DFT results

[PBEsol] O in an interstitial site at the commensurate B20 CoSi(001)/TiN(111) interface with Ti termination on the TiN side, areal solute density 1/1.15 nm⁻², commensurate 6:15 surface cells, θ = 0°, ε(TiN) = 1.5%, -2.4% (remark: not checked against measurements; an idealized interface, with no sites tried inside the TiN; the interface was relaxed in a higher electronic state): energy of the solute at its most stable segregation site minus that at an interstitial site in bulk CoSi = -3.98 eV
[RPBE+D4] interstitial O at the coincidence interface of B20 CoSi(001) with two sheets of graphene, 1 solute atom/0.77 nm², supercell matching 4:15 surface cells, rotation θ = 15°, ε(graphene) = 0.8%, -3% (remark: not checked against measurements; an idealized interface, with no sites tried inside the graphene; the interface was relaxed in a higher electronic state): energy of the solute at its most stable segregation site minus that at an interstitial site in bulk CoSi = -4.04 eV
[r2SCAN] interstitial C at the coincidence interface of B20 CoSi(001) with O-terminated α-quartz SiO2(0001), most stable interstitial site, one solute atom per 1.54 nm², matched at 8:7 surface cells, rotated by 0°, SiO2 strained by 2.9% and 1.8% (remark: not checked against measurements; an idealized interface, with no sites tried inside the SiO2; the partner has distorted; may not be fully relaxed; the host has moments that may be an artifact; the interface was relaxed in a higher electronic state): interstitial segregation energy with respect to bulk CoSi (negative if segregation is exothermic) = -4.07 eV
[r2SCAN] interstitial O at the coincidence interface of B20 CoSi(001) with Ru(0001), site: most stable interstitial, area per solute: 0.96 nm², matched surface cells: 5:15, rotation: 11.6°, Ru strain: 2.5% and -1.4% (remark: not checked against measurements; an idealized interface, with no sites tried inside the Ru; may not be fully relaxed; the host has moments that may be an artifact; the interface was relaxed in a higher electronic state): interstitial segregation energy with respect to bulk CoSi (negative if segregation is exothermic) = -1.85 eV
[r2SCAN] interstitial H at the coincidence interface of B20 CoSi(001) with Ti(0001), site: most stable interstitial, area per solute: 1.15 nm², matched surface cells: 6:15, rotation: 0°, Ti strain: 3.4% and -0.5% (remark: not checked against measurements; an idealized interface, with no sites tried inside the Ti; the partner has distorted; the host has moments that may be an artifact; the interface was relaxed in a higher electronic state): interstitial segregation energy with respect to bulk CoSi (negative if segregation is exothermic) = -1.66 eV